Compound; Case; Functional; Remark; Initial-state Si 2p binding-energy shift caused by the defect (mean over 2 atoms 3.9 Å from the defect's centre, the 3rd highest in value of 3 sorts there) [eV]; Initial-state Si 2p BE shift due to the defect for the atom with the 2nd highest of 3 distinct values 3.9 Å from its center [eV]; Defect-induced Si 2p core-level binding energy shift (initial-state approximation, single atom at 3.9 Å from the defect centre, highest-valued of 3 groups there) [eV]; Defect-induced Si 2p core-level binding-energy shift without final-state effects, for an individual atom 4.3 Å from the defect centre [eV]
SiO2 on (001) silicon (model 3); "Si vacancy (charge -1; spin moment 1 μB; 4.8 Å into the Si from the interface; nearest its centre are Si at 0.8 Å, Si at 2.1 Å and Si at 2.1 Å) in a stack"; PBEsol on HSE06 geometries; "atoms' shifts narrowly missed their lab check; one small model of the interface; atoms move off their sites"; -0.44; -0.38; -0.28; -0.26